Q: What does MACE-MPA-0 (machine-learned potential) give for In4Si3GeO14 [R-3m] (remark: without LO-TO splitting)?
A: The highest zone-center phonon is 815 cm⁻¹.

Q: What does GGA-PBEsol give for Zn2Cd2MgO5 [I-4m2] (biaxially strained by +1.6% in the (001) plane)?
A: The volume is 13.5 Å³ per atom.